DFT results

PBEsol on rescaled RPBE geometries predicts that helium at an interstitial site in Ni (Fm-3m, #225) (ferromagnetic, under 1 bar of He, if no compound forms) (remark: not checked against measurements) has a log₁₀ solubility of He (He/host atomic ratio) at 100 °C of -68.2, a log₁₀ solubility of He (He/host atomic ratio) at 400 °C of -40.3 and a log₁₀ solubility of He (He/host atomic ratio) at 800 °C of -27.4.